## α-quartz SiO2(10-10) with a vicinal OH density of 7.6 per nm², band of the Si-O stretch of O bonded to Hf and Si (mixed with the bend of OH bonded to Hf and Si; one mode per cell) at the reacting site after the step O-H* + HfCl4 → O-HfCl3* + HCl, 1.3 nm² surface cell
rev-vdW-DF2 results
remark: the product may have lower forms
avg. bond length (stretching bonds): 1.610 angstrom